r²SCAN shifted to the HSE06 gap+SOC run on TlBi3O4Br2 [Amm2] finished: static index of refraction (electronic only) = 2.40, electronic contribution to the dielectric constant = 5.76, real part of the complex refractive index at 589 nm = 2.57, zero-frequency electronic birefringence Δn(0) = 0.171, refractive-index anisotropy at 589 nm = 0.210, direct absorption onset at α = 1 μm⁻¹ = 2.61 eV
r²SCAN+rVV10 shifted to the HSE06 gap run on K6HBr5 [C2/m] finished: static index of refraction (electronic only) = 1.61, electronic contribution to the dielectric constant = 2.60, real part of the complex refractive index at 589 nm = 1.64, zero-frequency electronic birefringence Δn(0) = 0.000, refractive-index anisotropy at 589 nm = 0.000, Abbe number = 32
r²SCAN+rVV10 shifted to the HSE06 gap run on HgN2Br2 [C2/m] finished: static index of refraction (electronic only) = 1.85, electronic contribution to the dielectric constant = 3.42, real part of the complex refractive index at 589 nm = 1.90, zero-frequency electronic birefringence Δn(0) = 0.259, refractive-index anisotropy at 589 nm = 0.288, Abbe number = 24
r²SCAN+rVV10 shifted to the HSE06 gap run on RbPaCl5 [C2/c] finished: static index of refraction (electronic only) = 1.69, electronic contribution to the dielectric constant = 2.84, real part of the complex refractive index at 589 nm = 1.71, zero-frequency electronic birefringence Δn(0) = 0.054, refractive-index anisotropy at 589 nm = 0.058, Abbe number = 44